Computed values

cyclo[C(C)CHCHCHCH]_ad + O_ad → cyclo[C(C)CCHCHCH]_ad + OH_ad on the (211) surface of Rh / harmonic transition-state theory on r2SCAN+rVV10//rev-vdW-DF2 (remark: the same calculation in rev-vdW-DF2 missed its lab check on barriers; the slab's lower magnetic state isn't used) / common logarithm of the rate constant of the forward reaction in s⁻¹ per site, at 200 °C and unit coverages -1.1 / common logarithm of the rate constant of the forward reaction in s⁻¹ per site, at 300 °C and unit coverages 1.4 / common logarithm of the rate constant of the forward reaction in s⁻¹ per site, at 400 °C and unit coverages 3.1 / log10 of the backward rate constant in site⁻¹ s⁻¹ at 300 °C and unit coverages 0.5